Within optB86b-vdW, HBr phase III [Cmc2_1] is found to have a theoretical E_g^dir of 4.48 eV.

Within HSE06, UGdBa2O6 [Fm-3m] is found to have a theoretical E_g^dir of 3.91 eV.